Simulation summary

compound & system & theory & remark & XPS chemical shift of Y 3d5/2 from the substrate component [eV] \\
\hline
hydroxylated bixbyite Y2O3(111), with 3.1 bridging OH per nm² & surface Y atom (bonded to 5 O, and to O of the adsorbate; 1.5 Å below the adsorbate-free surface's top heavy atom) beside reacted EtOH (split into C2H5O (on Y) and H (on O)), coverage 0.52 per nm² & HSE06 ΔSCF on r²SCAN+rVV10 geometries & its lab check passed, but had no case like this; other products may be lower; less sure for a transition metal in a compound & 0.19 \\